Calculated properties

formula; system; method; remark; result
gaseous Zr(OtBu)2; name: bis(tert-butoxo)zirconium; binary-encounter-Bethe (BEB) theory on G0W0 levels//ωB97X-D3(BJ); "not checked against measurements; spin-contaminated"; "peak value of the total electron ionisation cross-section Q_ion 33.1 Å²; electron energy E_max at peak ionization cross section 72 eV"
gaseous V(OMe)4; name: tetramethoxovanadium; binary-encounter-Bethe (BEB) theory on G0W0 levels//ωB97X-D3(BJ); not checked against measurements; "peak value of the total electron ionisation cross-section Q_ion 23.5 Å²; electron energy E_max at peak ionization cross section 84 eV"
gaseous MoCp(CO)2(NO); name: dicarbonyl(cyclopentadienyl)(nitrosyl)molybdenum; binary-encounter-Bethe (BEB) theory on G0W0 levels//ωB97X-D3(BJ); not checked against measurements; "peak value of the total electron ionisation cross-section Q_ion 26.7 Å²; electron energy E_max at peak ionization cross section 79 eV"
gaseous THF; name: tetrahydrofuran; binary-encounter-Bethe (BEB) theory on G0W0 levels//ωB97X-D3(BJ); this method missed its lab check; peak value of the total electron ionisation cross-section Q_ion 12.6 Å²
gaseous Zr(NMe2)3(SMe); name: tris(dimethylamido)(methanethiolato)zirconium; binary-encounter-Bethe (BEB) theory on Hartree-Fock orbitals with an ωB97M-V threshold; not checked against measurements; "peak value of the total electron ionisation cross-section Q_ion 33.9 Å²; electron energy E_max at peak ionization cross section 74 eV"
gaseous toluene; -; binary-encounter-Bethe (BEB) theory on G0W0 levels//ωB97X-D3(BJ); this method missed its lab check; peak value of the total electron ionisation cross-section Q_ion 17.3 Å²
gaseous TaMeCl; name: chloro(methyl)tantalum; binary-encounter-Bethe (BEB) theory on G0W0 levels//ωB97X-D3(BJ); "not checked against measurements; a ground state's spin is unsure"; "peak value of the total electron ionisation cross-section Q_ion 13.3 Å²; electron energy E_max at peak ionization cross section 63 eV"
gaseous SiH(OEt)3; name: triethoxysilane; binary-encounter-Bethe (BEB) theory on Hartree-Fock orbitals with an ωB97M-V threshold; this method missed its lab check; peak value of the total electron ionisation cross-section Q_ion 22.6 Å²
gaseous SiEt2Cl2; name: dichlorodiethylsilane; binary-encounter-Bethe (BEB) theory on Hartree-Fock orbitals with an ωB97M-V threshold; this method missed its lab check; peak value of the total electron ionisation cross-section Q_ion 19.6 Å²
gaseous CoF2(NH2); name: amidodifluorocobalt; binary-encounter-Bethe (BEB) theory on G0W0 levels//ωB97X-D3(BJ); not checked against measurements; "peak value of the total electron ionisation cross-section Q_ion 8.34 Å²; electron energy E_max at peak ionization cross section 112 eV"
gaseous WH2; name: tungsten dihydride; binary-encounter-Bethe (BEB) theory on G0W0 levels//ωB97X-D3(BJ); not checked against measurements; "peak value of the total electron ionisation cross-section Q_ion 8.04 Å²; electron energy E_max at peak ionization cross section 57 eV"
gaseous Sn(OH)(dmamp); name: (1-dimethylamino-2-methyl-2-propoxo)(hydroxo)tin; binary-encounter-Bethe (BEB) theory on Hartree-Fock orbitals with an ωB97M-V threshold; this method missed its lab check; peak value of the total electron ionisation cross-section Q_ion 24.2 Å²
gaseous Ca(allyl); name: (allyl)calcium; binary-encounter-Bethe (BEB) theory on G0W0 levels//ωB97X-D3(BJ); this method missed its lab check; peak value of the total electron ionisation cross-section Q_ion 13.4 Å²
gaseous PH2(SiH3); name: (silyl)phosphine; binary-encounter-Bethe (BEB) theory on G0W0 levels//ωB97X-D3(BJ); this method missed its lab check; peak value of the total electron ionisation cross-section Q_ion 9.42 Å²
gaseous SiF(NH2)2; name: diamidofluorosilicon; binary-encounter-Bethe (BEB) theory on G0W0 levels//ωB97X-D3(BJ); this method missed its lab check; peak value of the total electron ionisation cross-section Q_ion 9.60 Å²
gaseous PMe2(SMe); name: (methanethiolato)dimethylphosphine; binary-encounter-Bethe (BEB) theory on G0W0 levels//ωB97X-D3(BJ); this method missed its lab check; peak value of the total electron ionisation cross-section Q_ion 17.9 Å²
gaseous MoCl5(NiPr2); name: pentachloro(diisopropylamido)molybdenum; binary-encounter-Bethe (BEB) theory on G0W0 levels//ωB97X-D3(BJ); "not checked against measurements; spin-contaminated"; "peak value of the total electron ionisation cross-section Q_ion 42.3 Å²; electron energy E_max at peak ionization cross section 70 eV"
gaseous RhCp(thf); name: (cyclopentadienyl)(tetrahydrofuran)rhodium; binary-encounter-Bethe (BEB) theory on G0W0 levels//ωB97X-D3(BJ); not checked against measurements; "peak value of the total electron ionisation cross-section Q_ion 34.7 Å²; electron energy E_max at peak ionization cross section 72 eV"
gaseous Ru(CNMe); name: (methyl isocyanide)ruthenium; binary-encounter-Bethe (BEB) theory on G0W0 levels//ωB97X-D3(BJ); not checked against measurements; "peak value of the total electron ionisation cross-section Q_ion 17.2 Å²; electron energy E_max at peak ionization cross section 66 eV"
gaseous Ru(acac)2; name: bis(acetylacetonato)ruthenium; binary-encounter-Bethe (BEB) theory on G0W0 levels//ωB97X-D3(BJ); not checked against measurements; "peak value of the total electron ionisation cross-section Q_ion 39.5 Å²; electron energy E_max at peak ionization cross section 78 eV"
gaseous Sc(NCO)3; name: tris(isocyanato)scandium; binary-encounter-Bethe (BEB) theory on G0W0 levels//ωB97X-D3(BJ); not checked against measurements; "peak value of the total electron ionisation cross-section Q_ion 17.1 Å²; electron energy E_max at peak ionization cross section 90 eV"
gaseous La(iPrCp)2; name: bis(isopropylcyclopentadienyl)lanthanum; binary-encounter-Bethe (BEB) theory on G0W0 levels//ωB97X-D3(BJ); not checked against measurements; "peak value of the total electron ionisation cross-section Q_ion 51.2 Å²; electron energy E_max at peak ionization cross section 66 eV"
gaseous B(vinyl); name: vinylboron; binary-encounter-Bethe (BEB) theory on G0W0 levels//ωB97X-D3(BJ); this method missed its lab check; peak value of the total electron ionisation cross-section Q_ion 7.26 Å²
gaseous VOCl2; name: dichlorooxovanadium; binary-encounter-Bethe (BEB) theory on G0W0 levels//ωB97X-D3(BJ); not checked against measurements; "peak value of the total electron ionisation cross-section Q_ion 11.3 Å²; electron energy E_max at peak ionization cross section 78 eV"
gaseous GaMe2(CH2tBu); name: dimethyl(neopentyl)gallium; binary-encounter-Bethe (BEB) theory on G0W0 levels//ωB97X-D3(BJ); this method missed its lab check; peak value of the total electron ionisation cross-section Q_ion 24.8 Å²
gaseous Mo(NtBu)2(NMe2)2; name: bis(tert-butylimido)bis(dimethylamido)molybdenum; binary-encounter-Bethe (BEB) theory on G0W0 levels//ωB97X-D3(BJ); not checked against measurements; "peak value of the total electron ionisation cross-section Q_ion 52.5 Å²; electron energy E_max at peak ionization cross section 72 eV"
gaseous GeMe(NH2); name: amido(methyl)germanium; binary-encounter-Bethe (BEB) theory on Hartree-Fock orbitals with an ωB97M-V threshold; this method missed its lab check; peak value of the total electron ionisation cross-section Q_ion 9.34 Å²
gaseous SiMeI2; name: diiodo(methyl)silicon; binary-encounter-Bethe (BEB) theory on Hartree-Fock orbitals with an ωB97M-V threshold; this method missed its lab check; peak value of the total electron ionisation cross-section Q_ion 16.5 Å²
gaseous InMe(dmae); name: (2-dimethylaminoethoxo)(methyl)indium; binary-encounter-Bethe (BEB) theory on Hartree-Fock orbitals with an ωB97M-V threshold; this method missed its lab check; peak value of the total electron ionisation cross-section Q_ion 20.7 Å²
gaseous GeCp2; name: bis(cyclopentadienyl)germanium; binary-encounter-Bethe (BEB) theory on G0W0 levels//ωB97X-D3(BJ); this method missed its lab check; peak value of the total electron ionisation cross-section Q_ion 29.0 Å²
gaseous PMe2(NiPr2); name: (diisopropylamino)dimethylphosphine; binary-encounter-Bethe (BEB) theory on G0W0 levels//ωB97X-D3(BJ); this method missed its lab check; peak value of the total electron ionisation cross-section Q_ion 30.9 Å²
gaseous SrBr2; name: strontium dibromide; binary-encounter-Bethe (BEB) theory on Hartree-Fock orbitals with an ωB97M-V threshold; this method missed its lab check; peak value of the total electron ionisation cross-section Q_ion 13.0 Å²